Calculated properties

Q: What does r2SCAN molecular dynamics give for the recoil ejection of Al from the surface of (10$\bar{1}$0) face of AlN with no adsorbed species (one trajectory with 13.92 eV imparted along the outward normal to Al lying 0.21 Å below the uppermost atom and held to the surface by 3 Al-N bonds, 0.93 nm² surface cell at 0 K)?
A: The normal translational energy E$_n$ of Al at time 5.49 fs is 12.51 eV, the normal translational energy E$_n$ of Al at time 11.51 fs is 9.61 eV, the normal translational energy E$_n$ of Al at time 17.22 fs is 7.34 eV, the normal translational energy E$_n$ of Al at time 25.21 fs is 5.48 eV, the normal translational energy E$_n$ of Al at time 34.24 fs is 4.29 eV and the normal translational energy E$_n$ of Al at time 42.66 fs is 3.34 eV.

Q: What does LC-ωPBE-D3(BJ)/SMD//B3LYP-D4 with no outer waters give for the aqueous conversion of [La(HO2)(OH)(H2O)6]⁺ (distorted capped square antiprismatic, singlet, ligand bound by 1 O and 1 OH, protonated at coordinated O) to [La(HO2)(OH)(H2O)5]⁺ (square antiprismatic, singlet, ligand bound by 1 O and 1 OH, protonated at coordinated O) (balanced by liquid water; ligand, in any protonation state: peroxide) (remark: not checked against measurements)?
A: The ΔG⦵ at 25 °C is -8.9 kJ mol⁻¹.

Q: What does r2SCAN give for wurtzite GaN alloyed with B at 6.25% of the cation sites (σ = 0, monodomain, single SQS configuration, Ga$_{45}$B$_3$N$_{48}$) (remark: not checked against measurements)?
A: The elastic stiffness coefficient c11 (Voigt notation) is 376 GPa, the elastic stiffness coefficient c12 (Voigt notation) is 134 GPa, the elastic stiffness coefficient c13 (Voigt notation) is 98 GPa, the elastic stiffness coefficient c33 (Voigt notation) is 413 GPa and the elastic stiffness coefficient c44 (Voigt notation) is 103 GPa.

Q: What does r2SCAN+rVV10 give for o-HfO$_2$ (Pbcn) (epitaxially strained to the (101) plane of the polar phase at +2% biaxial strain, in its own lowest-energy orientation) (remark: not checked against measurements)?
A: The shortest cell edge in the pseudocubic setting is 4.950 Å, the intermediate axis length of the pseudocubic unit cell is 5.119 Å and the max(a$_{pc}$, b$_{pc}$, c$_{pc}$) is 5.632 Å.

Q: What does r2SCAN give for a random hcp Ru0.917Ti0.083 alloy?
A: The ⟨q$_{Bader}$(Ru)⟩ is -0.13 e and the ⟨q$_{Bader}$(Ti)⟩ is 1.44 e.

Q: What does PBEsol on rescaled r2SCAN geometries give for a free-standing 0.71 nm thick (100) film of CoSi2 [Fm-3m] (5 atomic layers, both faces Si-terminated, with 7.1 O atoms/nm² adsorbed in an ordered layer on the top face)?
A: The Fermi-level DOS normalized per conductor atom is 0.455 states/(eV atom).

Q: What does RPBE//rev-vdW-DF2 give for WAl$_5$(10$\bar{1}$1) [P6$_3$22, hexagonal] (outer planes as cut: Al/W/Al/Al at depths of 0.0/0.3/0.6/1.0 Å) (remark: not checked against measurements)?
A: The vacuum work function is 3.95 eV.

Task: estimate the transition-state theory on r2SCAN+rVV10 result for MoF6 adsorbed on a full inhibitor layer of butanethiol (bound by BuSH → C4H9* + S* + ½ H2; 2.7 per nm²) on clean W(110) (1.48 nm² periodic slab, gas held at 10 Pa) (remark: not checked against measurements; the inhibitors move aside, over an unknown barrier; with estimated vibrations).
Answer: log10(equilibrium coverage) of the molecularly adsorbed species at 400 °C, as a fraction of sites and with reactions neglected 0.0

Q: What does r2SCAN+rVV10 give for one Re atom on free-standing monolayer h-BN with a four-atom hole (one N and its three neighbours) whose 6 rim atoms are replaced by O (remark: not checked against measurements)?
A: The E$_b$ for penetration through the sheet, from the landing site is 1.39 eV.

Task: estimate the a collision-limit estimate on ωB97M(2)//PBE0-D3(BJ) result for the gas-phase reaction Ag(hfac)(PEt3) → Ag(hfac) + PEt3 (hfac: hexafluoroacetylacetonato) (remark: not checked against measurements).
Answer: log10 of an upper bound on the high-pressure rate constant in s⁻¹ at 200 °C -1.7, log10 of an upper bound on the high-pressure rate constant in s⁻¹ at 300 °C 1.9 and log10 of an upper bound on the high-pressure rate constant in s⁻¹ at 400 °C 4.5

Task: estimate the scalar-relativistic r2SCAN result for a free pair of neutral sulfur and barium atoms (zero of energy at infinitely separated atoms, lowest electronic state obtained) (remark: not checked against measurements).
Answer: interaction energy ΔE$_{int}$ at 1.2 Å 77.65 eV, interaction energy ΔE$_{int}$ at 1.3 Å 51.52 eV, interaction energy ΔE$_{int}$ at 1.4 Å 33.89 eV, interaction energy ΔE$_{int}$ at 1.5 Å 21.65 eV, interaction energy ΔE$_{int}$ at 1.6 Å 13.32 eV and interaction energy ΔE$_{int}$ at 1.8 Å 3.281 eV

Q: What does PBEsol on HSE06 geometries give for Ge on Si's site next to N on Si's site in diamond cubic Si [Fd-3m] (charge 0, spin 1/2, about C3v symmetry, nucleus: N with 3 Si at 1.84 Å, part of the defect, 3.09 Å from the atom with the most spin) (remark: sensitive to the k-mesh)?
A: The ¹⁴N isotropic hyperfine coupling constant is 43.3 MHz, the axial part b of the ¹⁴N hyperfine interaction (A∥ = a$_{iso}$ + 2b) is 1.45 MHz, the C$_Q$(¹⁴N) is -2.63 MHz and the integrated spin magnetization in the atom's Voronoi volume is 0.064 electrons.